Compound & Space group & System & Functional & Remark & Average electron effective mass [m₀] & expt. \\
\hline
YScAl2O6 & P-3m1 & - & r2SCAN meta-GGA & - & 0.43 & - \\
cubic perovskite barium metatitanate & - & +1% [110] uniaxial strain & PW91+U & - & 0.67 & unstrained BaTiO3 (phase not stated): electron mass = 10 m_e (smallest effective mass, slightly oxygen-deficient) \\
Al4PAs3 & Cm & -2.25% biaxial strain in the (001) plane & PBEsol+D3(BJ) & - & 0.33 & - \\
BaHf$_2$O$_6$Pb & P4/mmm & - & DFT (PBEsol) & doubtful & 0.83 & - \\
orthorhombic caesium lead bromide & - & +2% [100] uniaxial strain & r2SCAN+rVV10 & - & 0.71 & - \\
W3MoO12 & I4mm & - & PW91 & doubtful: the gap is so narrow that the bands may be inverted & 0.22 & - \\
C$_4$Ge$_3$Ti & P3m1 & - & GFN1-xTB (tight binding) & - & 2.03 & - \\
BiNaO$_6$SnTi & R3 & -1% [11$\bar{2}$0] uniaxial strain & DFT (PBEsol) & - & 0.74 & - \\
Y4MgZnSe8 & F-43m & at 0.5 GPa & vdW-DF & - & 0.25 & - \\
InGaAl2O6 & R3 & at 2.5 GPa & WC & - & 0.29 & - \\
LaScO3 & P3m1 & - & rSCAN & - & 0.99 & - \\
O$_6$Pb$_2$SnZr & Amm2 & - & DFT (PBE) & - & 0.32 & - \\
Mn$_2$O$_8$SSe & Amm2 & under biaxial strain of +2% in the (001) plane, other dimensions fixed & r2SCAN meta-GGA & - & 0.54 & - \\
Be$_2$ClN$_2$Y & P$\bar{6}$m2 & (0001) in-plane biaxial strain of +1.6% & DFT (PBE) & - & 1.11 & - \\
CaCu$_2$Se$_4$Sn & I$\bar{4}$2m & - & DFT (PBEsol) & - & 0.08 & - \\
Ba$_2$PbO$_4$ (barium orthoplumbate) & Pbam & - & RPBE & - & 0.46 & - \\
SrHfS$_3$ (strontium hafnium sulfide) & P3m1 & - & WC & - & 0.78 & - \\
C$_5$Si$_4$Sn & I$\bar{4}$m2 & - & vdW-DF-C09 & - & 0.29 & - \\
ZnSiN$_2$ (zinc silicon nitride) & P3m1 & - & DFT (PBEsol) & - & 0.23 & - \\
MoSe$_6$Te$_2$W$_3$ & Pmm2 & +2% [001] uniaxial strain & PBE+D3(BJ) & doubtful: the k-points may have missed a band edge, or a crossing of bands & 0.63 & - \\
Li$_2$Nb$_4$O$_{11}$ & C2/m & under an applied pressure of 6 GPa & PBE+D3(BJ) & doubtful & 1.20 & - \\
Cd$_4$MgS$_4$Se & R3m & - & DFT (PBEsol) & - & 0.13 & - \\
O$_6$Si$_2$Zr & C222 & - & AM05 & - & 0.67 & - \\
Ba$_3$HfO$_9$Ti$_2$ & Amm2 & - & DFT (PBE) & - & 0.87 & - \\
CdSe$_2$Zn & P$\bar{4}$m2 & under biaxial strain of +3% in the (001) plane, other dimensions fixed & r2SCAN meta-GGA & - & 0.10 & - \\
MgS$_2$Sn & P4mm & - & rev-vdW-DF2 & - & 0.35 & - \\
NbO$_6$Pb$_2$Sc & Amm2 & (001) in-plane biaxial strain of -0.5% & WC & doubtful & 0.98 & - \\
CaO$_2$Sn & P4mm & - & PBEsol+D3(BJ) & doubtful: it relaxed to a cell whose proportions differ from the given one's by over 8% & 0.61 & - \\
YSc2InN4 & I-4m2 & - & rVV10 & - & 0.30 & - \\
Ga2PAs & Pmn21 & - & DFT (PBEsol) & - & 0.07 & - \\
Ge$_2$S$_5$Sc$_2$ & P$\bar{3}$m1 & - & rev-vdW-DF2 & - & 0.38 & - \\
Lu$_8$O$_8$STe$_3$ & P4/mmm & - & mBJ & - & 1.09 & - \\